Comparing methods with experiment: density

V11Ge8 (Pnma)
- calculated, r²SCAN: 7.06 g/cm³
- experiment: 6.99 g/cm³ (orthorhombic, X-ray)
- experiment: 6.89 g/cm³ (orthorhombic)

I2O5 (P21/c)
- calculated, r²SCAN+D4: 5.2 g/cm³
- calculated, r²SCAN: 5.04 g/cm³
- calculated, r²SCANh: 5.09 g/cm³
- experiment: 4.98 g/cm³ (298 K)
- experiment: 5.08 g/cm³

beta-Ga2O3 (C2/m)
- calculated, HSE06: 5.91 g/cm³
- calculated, r²SCAN: 5.93 g/cm³
- calculated, GGA-PBEsol: 5.885 g/cm³
- experiment: 5.88 g/cm³ (β, X-ray density)
- experiment: 5.94 g/cm³ (β)
- experiment: 5.9 g/cm³ (β)

ZrPdSn (F-43m)
- calculated, r²SCAN: 8.18 g/cm³
- calculated, HSE06: 8.25 g/cm³
- calculated, GGA-PBEsol: 8.363 g/cm³
- experiment: 8.32 g/cm³ (AgAsMg type, powder, X-ray density)

A15 Mo3Os (Pm-3n)
- calculated, GGA-PBEsol: 13.15 g/cm³
- calculated, GGA-PBE: 12.77 g/cm³
- calculated, r²SCAN: 12.94 g/cm³
- experiment: 13.1 g/cm³ (approximate)

niningerite (MgS)
- calculated, HSE06: 2.67 g/cm³
- calculated, GGA-PBE: 2.625 g/cm³
- calculated, GGA-PBEsol: 2.696 g/cm³
- experiment: 2.68 g/cm³ (cubic, theoretical density)
- experiment: 2.66 g/cm³ (calculated from X-ray cell)
- experiment: 2.7 g/cm³

SnF4 (I4/mmm)
- calculated, r²SCAN: 4.94 g/cm³
- calculated, PBE+D3(BJ): 4.667 g/cm³
- calculated, GGA-PBE: 4.24 g/cm³
- experiment: 4.78 g/cm³ (tetragonal)
- experiment: 4.75 g/cm³

ScCl3 (R-3)
- calculated, r²SCAN: 2.28 g/cm³
- calculated, optB86b-vdW: 2.47 g/cm³
- calculated, r²SCAN+D4: 2.41 g/cm³
- experiment: 2.39 g/cm³ (rhombohedral, 298 K, X-ray density)
- experiment: 2.4 g/cm³ (298 K)

CaCe(CO3)2F (C2/c)
- calculated, r²SCAN+U: 3.98 g/cm³
- experiment: 3.9 g/cm³ (synchysite-(Ce), measured specific gravity, natural mineral)
- experiment: 3.92 g/cm³ (synchysite)
- experiment: 3.99 g/cm³ (synchysite)

TeO2 (P43212)
- calculated, r²SCAN+D4: 6 g/cm³
- calculated, GGA-PBE: 5.612 g/cm³
- calculated, GGA-PBEsol: 6.126 g/cm³
- experiment: 5.99 g/cm³ (tetragonal, 298 K, X-ray density)
- experiment: 6 g/cm³ (α (paratellurite), single crystal)
- experiment: 5.9 g/cm³

MgCu2-type ZrV2
- calculated, r²SCAN: 6.28 g/cm³
- calculated, GGA-PBEsol: 6.717 g/cm³
- calculated, GGA-PBE: 6.443 g/cm³
- experiment: 6.4 g/cm³

ZrS3 (P21/m)
- calculated, r²SCAN+U+rVV10: 3.72 g/cm³
- calculated, vdW-DF3-opt2: 3.78 g/cm³
- calculated, r²SCAN: 3.59 g/cm³
- experiment: 3.66 g/cm³ (monoclinic, 298 K)
- experiment: 3.82 g/cm³